Calculated properties

| Crystal | Symmetry | Case | Theory | Remark | Fermi velocity averaged over the Fermi surface [×10⁵ m/s] |
|---|---|---|---|---|---|
| Zr6CuBi2 | P-62m | r2SCAN structure | r²SCAN+SOC | - | 2.99 |
| Ni₂Ga | P6₃/mmc | cell and coordinates from the r²SCAN meta-GGA | LAK | the lattice has imaginary phonons at 295 K in one or more functionals | 4.92 |
| BaNi₂P₂ | I4/mmm | cell and coordinates from the r²SCAN meta-GGA | LAK | - | 5.26 |
| YZnGa | P63/mmc | r2SCAN structure | r²SCAN+SOC | - | 6.13 |